First-principles data

YbRu2Si2, (100) film, about 8 Å thick; HSEsol; theoretical bandgap energy: 0.0 eV